Computed values

Calculations on the gas-phase reaction Zr(OEt)4 + HF → ZrF(OEt)3 + EtOH with ωB97M(2)//PBE0-D3(BJ) (remark: not checked against measurements; the reactants first form a complex; the barrier from the reactants' complex may be much higher) yield a H$_{TS}$ − ΣH(separated reactants) at 298 K, one step of -40.1 kJ/mol.
Calculations on In on the As site (InAs) in CuAu-I ordered In$_{0.5}$Ga$_{0.5}$As [P-4m2, no. 115] (In and Ga in alternate (001) planes (the real alloy is mostly random), charge 0, atom: As with 2 Ga at 2.51 Å and 2 In at 2.69 to 2.74 Å, 3.9 Å from the defect) with r2SCAN yield a net Bader charge on As in the ground state of -0.68 e and a change in As Bader charge relative to the perfect crystal of 0.01 e.
With r2SCAN-D4//ωB97X-D3(BJ), we obtain for the gas-phase dissociative ionization e⁻ + PH2(OSiMe3) → PH(OSiMe3)⁺ + H + 2 e⁻ (remark: not checked against measurements) a thermodynamic threshold (T = 0 K) of 10.69 eV.
With transition-state theory on r2SCAN+rVV10, we obtain for the reaction [C7H17NO2Si]H* + MoCl5 → [C7H17NO2Si]MoCl4* + HCl at a full inhibitor layer of (3-aminopropyl)triethoxysilane (bound by APTES + H* → SiC7H18NO2* + C2H6O; 1.4 per nm²), less one molecule per cell, on amorphous SiO2 with 4.1 OH per nm² (1.45 nm² cell, gas at 10 Pa) (remark: not checked against measurements; an unconfirmed saddle; one patch of a glass that a learned potential made; the slab has a lower form; with estimated vibrations) a base-10 logarithm of the Arrhenius A factor for reaction from the adsorbed precursor state in s⁻¹ at 400 °C of 13.2 and a log10 k$_{fwd}$ (k$_{fwd}$ in s⁻¹, adsorbed reactant) at 400 °C of 1.9.
With HSE06 on r2SCAN+rVV10 geometries, we obtain for t-ZrO$_2$:Bi (P42/nmc) with 12.5% Bi on the cation sublattice and 3.12% charge-compensating V_O on the O sublattice (unstressed, disorder represented by a single Zr$_{28}$Bi$_4$O$_{62}$ quasirandom cell) (remark: the same calculation in r2SCAN+rVV10 missed its lab check) a ΔE relative to the polar Pca2_1 phase of -16.2 meV per formula unit.
With ωB97M-V without VV10//ωB97X-D3(BJ), we obtain for gaseous IrOCl3 (name: trichlorooxoiridium) a molecular dipole moment of 0.55 D.
With PBEsol, we obtain for ScBe$_5$ [P6/mmm, no. 191] (r2SCAN-relaxed structure) a resistivity–mean free path product for transport along a, constant-λ approximation of 11.9 ×10⁻¹⁶ Ω m², a ρλ along the c axis at constant λ of 11.6 ×10⁻¹⁶ Ω m² and a constant-mean-free-path ρλ (harmonic mean over the three principal axes) of 11.8 ×10⁻¹⁶ Ω m².
Calculations on a Zn atom (bonded to 5 O at 1.92 to 2.30 Å) in a-InGaZnO$_4$ (cooling rate 270 K/ps) (pristine structure from quench run 4) with HSE06 on r2SCAN geometries (remark: such values missed their lab check; a learned potential made the glass) yield a ⁶⁷Zn quadrupole coupling constant (C_Q) of -32.5 MHz.